Zr2TaRuO8 (Imm2)
functional: SevenNet-0 (machine-learned potential)
bulk modulus K: 192 GPa

rhombohedral BiSbSeTe2 (R3m)
functional: SevenNet-l3i5+D3(BJ) (machine-learned potential)
bulk modulus K: 35 GPa

HgZnSeS (P3m1)
functional: PET-OMAD-S (machine-learned potential)
bulk modulus K: 58 GPa

tetragonal Fe2CoNi (P4/mmm)
functional: LDA
bulk modulus K: 221 GPa